When LaPdAuSnGe (P4/nmm) is calculated with r²SCAN, the calculated band gap is 0.00 eV.

When PtIrBaGe2 (P4/nmm, No. 129) is calculated with r²SCAN, the calculated band gap is 0.00 eV.

We ran HSE on SrAg2SiTe4 (I222, No. 23) and found that its calculated band gap is 0.12 eV.

We ran HSE on Fe2SnS4 (I4) and found that its calculated band gap is 2.08 eV.